When holes in Y4C7 (P21/c) is calculated with r2SCAN + spin-orbit coupling (remark: The undoped crystal's own electrons and holes change the coefficient by 10 μV/K or more up to 10¹⁹ per cm³ at 900 K, and the second set's often at heavier doping and lower temperature too. Those values hang on the gap, and on giving electrons and holes the same relaxation time. r2SCAN usually makes a gap too narrow. HSE06 gives these bands a gap of 1.19 eV), the maximum PF/τ at 300 K with a Seebeck coefficient of at least 100 μV/K in magnitude is 7.0 ×10¹⁰ W/(m K² s).
We ran HSE06 + spin-orbit coupling on p-type transport in Ca$_{3}$Ga$_{4}$O$_{9}$ (Cmm2) (remark: The holes are so heavy that they may hop rather than move in bands, which the calculation assumes) and found that its (S²σ/τ)_max at T = 900 K is 4.4 ×10¹⁰ W/(m K² s).
When p-type transport in WMo$_{2}$S$_{6}$ (P3m1) is calculated with HSE06 + spin-orbit coupling, the (S²σ/τ)_max at T = 300 K is 3.8 ×10¹⁰ W/(m K² s), the (S²σ/τ)_max at T = 600 K is 11 ×10¹⁰ W/(m K² s) and the (S²σ/τ)_max at T = 900 K is 21 ×10¹⁰ W/(m K² s).
We ran r2SCAN + spin-orbit coupling on holes in Y4Al2O9 (P21/c) (remark: The holes are so heavy that they may hop rather than move in bands, which the calculation assumes) and found that its (S²σ/τ)_max at T = 300 K is 8.6 ×10¹⁰ W/(m K² s), its (S²σ/τ)_max at T = 600 K is 9.1 ×10¹⁰ W/(m K² s) and its (S²σ/τ)_max at T = 900 K is 8.6 ×10¹⁰ W/(m K² s).
We ran r2SCAN + spin-orbit coupling on p-type transport in W$_{2}$MoS$_{6}$ (P3m1) (remark: The undoped crystal's own electrons and holes change the coefficient by 10 μV/K or more up to 10¹⁸ per cm³ at 900 K, and the second set's often at heavier doping and lower temperature too. Those values hang on the gap, and on giving electrons and holes the same relaxation time. r2SCAN usually makes a gap too narrow. HSE06 gives these bands a gap of 1.35 eV) and found that its maximum PF/τ at 300 K with a Seebeck coefficient of at least 100 μV/K in magnitude is 2.9 ×10¹⁰ W/(m K² s), its maximum PF/τ at 600 K with a Seebeck coefficient of at least 100 μV/K in magnitude is 6.7 ×10¹⁰ W/(m K² s) and its maximum PF/τ at 900 K with a Seebeck coefficient of at least 100 μV/K in magnitude is 23 ×10¹⁰ W/(m K² s).
We ran r2SCAN + spin-orbit coupling on holes in ZnGaSnSb3 (Imm2) (remark: The undoped crystal's own electrons and holes change the coefficient by 10 μV/K or more up to 10¹⁹ per cm³ at 300 K, up to 10²⁰ at 600 K and up to 10²⁰ at 900 K, and the second set's often at heavier doping and lower temperature too. Those values, of which some even have their sign reversed, hang on the gap, and on giving electrons and holes the same relaxation time. r2SCAN can close a real gap) and found that its maximum PF/τ at 900 K with a Seebeck coefficient of at least 100 μV/K in magnitude is 34 ×10¹⁰ W/(m K² s).
When holes in Na2CaP4O12 (P4/nbm) is calculated with HSE06 + spin-orbit coupling, the (S²σ/τ)_max at T = 900 K is 11 ×10¹⁰ W/(m K² s).
When conduction electrons in Cs$_{2}$CdFe(CN)$_{6}$ (Fm-3m) is calculated with HSE06 + spin-orbit coupling, the (S²σ/τ)_max at T = 600 K is 15 ×10¹⁰ W/(m K² s) and the (S²σ/τ)_max at T = 900 K is 31 ×10¹⁰ W/(m K² s).